Calculations on the indium bromide InBr [Pm-3m, cubic] with r2SCAN yield a conduction-band effective mass of 0.18 m_0.